DFT results

At the PBEsol+SOC level, F4 Pd1 Zn1 (I$\bar{4}$, tetragonal) shows a calculated E$_{g}$^dir of 1.503 eV.